Computed values

Compound  System  Method  Remark  Areal density of contacts from the film's O to the electrode's V [per nm²]  Shortest length of contacts from the film's O to the electrode's V [Å]  Mean length of contacts from the film's O to the electrode's V [Å]  Areal density of contacts from the film's Zr to the electrode's V [per nm²]  Shortest length of contacts from the film's Zr to the electrode's V [Å]  Mean length of contacts from the film's Zr to the electrode's V [Å]
slab of Pca2_1 ZrO2(111) in contact on both sides with the N face of short-circuited VN(111) electrodes  6 cation planes thick, rock-salt VN strained to fit the film, abrupt single-domain model, polarization counted from cubic fluorite, at the interface that the polarization points away from  r²SCAN+rVV10  not checked against measurements; the electrode is strained by up to 6.5%; an electrode reconstructed  4.4  1.82  1.88  10.9  3.34  3.52